Si: the Si(001) surface with 1 C, 1 O and 1 H added, structure cce3fd
functional: r2SCAN
E − E_start: -0.44 eV